Computed values

At the DFT-PBE level, Cr2MnS6Sr in C2/m, No. 12 shows an E_f of -0.99 eV per atom.
According to DFT-r2SCAN, PbCu6O8 in Fm-3m has a ρ of 6.04 g/cc and a crystal binding energy relative to isolated atoms of 4.06 eV per atom. In experiments on PbCu6O8 (Fm-3m), the density is 6.1 g/cm³ (murdochite, calculated from unit cell, X-ray).